trigonal barium calcium magnesium antimonide (Ba₂CaMg₆Sb₆) [P3̄1m]; HSE06 hybrid DFT (remark: doubtful: it includes the strain energy of another functional's geometry); energy of mixing ΔE_mix (reference states: CaMg₂Sb₂ and BaMg₂Sb₂, both in space group P3̄m1): 13.73 meV per atom